Al4As3F3 (Cm) by PBE => calculated VBM–CBM gap 1.90 eV